Computed values

- reaction HI* + O* → OH* + I* on Al/Cu-terminated η2-CuAl(001) (axes b < c < a): harmonic transition-state theory on RPBE//rev-vdW-DF2 log10 of the forward rate constant in s⁻¹ (200 °C, per site at unit coverages) 9.1, log10 of the forward rate constant in s⁻¹ (300 °C, per site at unit coverages) 9.8, log10 of the forward rate constant in s⁻¹ (400 °C, per site at unit coverages) 10.3, log10 of the backward rate constant in s⁻¹ (300 °C, per site at unit coverages) -3.5
- the reaction SiBrCl* → SiBr* + Cl* on Si-terminated ZrSi2(021) (axes c < a < b): harmonic transition-state theory on RPBE//rev-vdW-DF2 (remark: the saddle is mainly another motion than the bond's breaking) log10 of the forward rate constant in s⁻¹ (200 °C) 9.2, log10 of the forward rate constant in s⁻¹ (300 °C) 9.8, log10 of the forward rate constant in s⁻¹ (400 °C) 10.1, log10 of the backward rate constant in s⁻¹ (300 °C, per site at unit coverages) 2.9
- reaction CH3OH* → CH3* + OH* on Ru(0001) precovered with 5.9 CH3 per nm², slab area 1.02 × 10⁻¹⁴ cm² per cell: harmonic transition-state theory on r²SCAN+rVV10//rev-vdW-DF2 (remark: the same calculation in rev-vdW-DF2 missed its lab check on clean surfaces' barriers) log10 of the forward rate constant in s⁻¹ (200 °C) -2.7, log10 of the forward rate constant in s⁻¹ (300 °C) 0.2, log10 of the forward rate constant in s⁻¹ (400 °C) 2.3, log10 of the backward rate constant in s⁻¹ (300 °C, per site at unit coverages) -6.9, log10 of the reaction probability per collision from the gas (300 °C, if the layer doesn't block it) -11.7
- elementary step Co(PF3)4* → Co(PF3)3* + PF3* on CoSi2(110) with mixed Co/Si termination: harmonic transition-state theory on rev-vdW-DF2 (remark: this method missed its lab check on barriers) log10 of the forward rate constant in s⁻¹ (200 °C) 7.2, log10 of the forward rate constant in s⁻¹ (300 °C) 7.9, log10 of the forward rate constant in s⁻¹ (400 °C) 8.4, log10 of the backward rate constant in s⁻¹ (300 °C, per site at unit coverages) -16.8
- adsorbed SiH4 + adsorbed I → adsorbed SiH3 + adsorbed HI on Si-terminated Mo5Si3(110): harmonic transition-state theory on rev-vdW-DF2 (remark: this method missed its lab check on barriers; the barrier may be too low, as DFT didn't follow the whole path; a much lower path may exist) log10 of the forward rate constant in s⁻¹ (200 °C, per site at unit coverages) -10.5, log10 of the forward rate constant in s⁻¹ (300 °C, per site at unit coverages) -6.2, log10 of the forward rate constant in s⁻¹ (400 °C, per site at unit coverages) -3.2, log10 of the backward rate constant in s⁻¹ (300 °C, per site at unit coverages) 4.5
- cleavage of one Mo–(CH3)3CN bond in adsorbed Mo((CH3)3CN)2(N(CH3)2)2 to give Mo((CH3)3CN)(N(CH3)2)2* + (CH3)3CN* on the Mo(321) slab precovered by 5.4 CO species per nm², slab area 1.67 × 10⁻¹⁴ cm² per cell: harmonic transition-state theory on RPBE//rev-vdW-DF2 (remark: the barrier may be far too high, as the path may not begin at the reactant's lowest pose; the layer rearranges into a higher form than its reference, and a lower one may exist; may be too fast, as any rise to the separated fragments isn't counted; the reactant is unbound in this method, so this means little) log10 of the forward rate constant in s⁻¹ (200 °C) 1.7, log10 of the forward rate constant in s⁻¹ (300 °C) 3.4, log10 of the forward rate constant in s⁻¹ (400 °C) 4.5
- elementary step SiH3CH3* → SiH2CH3* + H* on tetragonal MoSi2(112) (Si termination) with N(CH3)2 pre-adsorbed at 4.0 per nm², slab area 1.24 × 10⁻¹⁴ cm² per cell: harmonic transition-state theory on r²SCAN+rVV10//rev-vdW-DF2 (remark: the same calculation in rev-vdW-DF2 missed its lab check on clean surfaces' barriers; the barrier may be too high, as the path starts above the reactants' lowest state; the saddle has no imaginary mode on a rigid slab; the barrier may be too low, as DFT didn't follow the whole path) log10 of the forward rate constant in s⁻¹ (200 °C) 1.1, log10 of the forward rate constant in s⁻¹ (300 °C) 2.7, log10 of the forward rate constant in s⁻¹ (400 °C) 3.9, log10 of the backward rate constant in s⁻¹ (300 °C, per site at unit coverages) 0.8, log10 of the reaction probability per collision from the gas (300 °C, if the layer doesn't block it) -9.9
- the reaction SiH3N(CH3)2* → SiH2N(CH3)2* + H* on Ni/Si-terminated NiSi(111) precovered with 6.9 Cl per nm², 1.16 nm² cell: harmonic transition-state theory on RPBE//rev-vdW-DF2 (remark: the surface itself rearranges; the layer rearranges into a higher form than its reference, and a lower one may exist; may be too fast, as any rise to the separated fragments isn't counted; the reactant is unbound in this method, so this means little) log10 of the forward rate constant in s⁻¹ (200 °C) -2.2, log10 of the forward rate constant in s⁻¹ (300 °C) 0.2, log10 of the forward rate constant in s⁻¹ (400 °C) 1.9
- dissociation of adsorbed Al(CH3CH(CH2)CH3)Cl into adsorbed Al(CH3CH(CH2)CH3) and an adsorbed Cl atom on Al-terminated D023-ZrAl3(110): harmonic transition-state theory on rev-vdW-DF2 (remark: this method missed its lab check on barriers) log10 of the forward rate constant in s⁻¹ (200 °C) 11.1, log10 of the forward rate constant in s⁻¹ (300 °C) 11.4, log10 of the forward rate constant in s⁻¹ (400 °C) 11.6, log10 of the backward rate constant in s⁻¹ (300 °C, per site at unit coverages) 11.7
- the reaction CHCNH* → CCNH* + H* on Pt(111): harmonic transition-state theory on optB88-vdW//rev-vdW-DF2 (remark: the same calculation in rev-vdW-DF2 missed its lab check on barriers) log10 of the forward rate constant in s⁻¹ (200 °C) 4.3, log10 of the forward rate constant in s⁻¹ (300 °C) 5.9, log10 of the forward rate constant in s⁻¹ (400 °C) 7.0, log10 of the backward rate constant in s⁻¹ (300 °C, per site at unit coverages) 6.5
- the reaction IrCp(CO)2* → IrCp(CO)* + CO* on Ir(111) precovered with 1.2 (Cp) per nm², 1.61 nm² cell: harmonic transition-state theory on rev-vdW-DF2 (remark: this method missed its lab check on clean surfaces' barriers; an adsorbate's ring lies on the surface, and has nearly left its metal; may be too fast, as any rise to the separated fragments isn't counted) log10 of the forward rate constant in s⁻¹ (200 °C) 9.0, log10 of the forward rate constant in s⁻¹ (300 °C) 9.7, log10 of the forward rate constant in s⁻¹ (400 °C) 10.2
- reaction SiH4* → SiH3* + H* on Si-terminated MnP-type RhSi(011) (axes b < a < c) precovered with 4.4 PF3 per nm², slab area 1.58 × 10⁻¹⁴ cm² per cell: harmonic transition-state theory on r²SCAN+rVV10//rev-vdW-DF2 (remark: the same calculation in rev-vdW-DF2 missed its lab check on clean surfaces' barriers; an adsorbed state may be short-lived; it may split as it lands; no saddle was found on the path) log10 of the forward rate constant in s⁻¹ (200 °C) 12.6, log10 of the forward rate constant in s⁻¹ (300 °C) 12.4, log10 of the forward rate constant in s⁻¹ (400 °C) 12.3
- CH3CH* → CH2CH* + H* step on a θ-CuAl2(101) slab with mixed Al/Cu termination: harmonic transition-state theory on r²SCAN+rVV10//rev-vdW-DF2 (remark: the same calculation in rev-vdW-DF2 missed its lab check on barriers) log10 of the forward rate constant in s⁻¹ (200 °C) 2.3, log10 of the forward rate constant in s⁻¹ (300 °C) 4.1, log10 of the forward rate constant in s⁻¹ (400 °C) 5.4, log10 of the backward rate constant in s⁻¹ (300 °C, per site at unit coverages) 2.5
- Ni(CO)4* → Ni(CO)3* + CO* step on a mixed Al/Ni-terminated NiAl(110) slab carrying 10.7 co-adsorbed H per nm², slab area 0.94 × 10⁻¹⁴ cm² per cell: harmonic transition-state theory on RPBE//rev-vdW-DF2 (remark: the layer rearranges into a higher form than its reference, and a lower one may exist; the saddle has no imaginary mode on a rigid slab; may be too fast, as any rise to the separated fragments isn't counted; the reactant is unbound in this method, so this means little) log10 of the forward rate constant in s⁻¹ (200 °C) 5.4, log10 of the forward rate constant in s⁻¹ (300 °C) 6.6, log10 of the forward rate constant in s⁻¹ (400 °C) 7.4
- NbBr5* → NbBr4* + Br* on NbSi2(10-12), Si-terminated, 6.5 CH3 nm⁻² precoverage, slab area 1.53 × 10⁻¹⁴ cm² per cell: harmonic transition-state theory on r²SCAN+rVV10//rev-vdW-DF2 (remark: the same calculation in rev-vdW-DF2 missed its lab check on clean surfaces' barriers; the surface itself rearranges; includes a transfer of charge that depends on the cell, and is probably overstated; it may split as it lands; the barrier may be far too high, as the path may not begin at the reactant's lowest pose; the layer rearranges into a higher form than its reference, and a lower one may exist; may include a further rebuilding of the surface; only an estimate, as no saddle converged; may be too fast, as any rise to the separated fragments isn't counted) log10 of the forward rate constant in s⁻¹ (200 °C) 0.2, log10 of the forward rate constant in s⁻¹ (300 °C) 1.9, log10 of the forward rate constant in s⁻¹ (400 °C) 3.1
- reaction MoF* → Mo* + F* on Si-terminated Mo3Si(110) precovered with 5.9 F per nm², slab area 1.35 × 10⁻¹⁴ cm² per cell: harmonic transition-state theory on optB88-vdW//rev-vdW-DF2 (remark: the same calculation in rev-vdW-DF2 missed its lab check on clean surfaces' barriers; the layer rearranges into a higher form than its reference, and a lower one may exist; the barrier may be too high, as the path starts above the reactants' lowest state; may be too fast, as any rise to the separated fragments isn't counted) log10 of the forward rate constant in s⁻¹ (200 °C) 0.9, log10 of the forward rate constant in s⁻¹ (300 °C) 2.8, log10 of the forward rate constant in s⁻¹ (400 °C) 4.2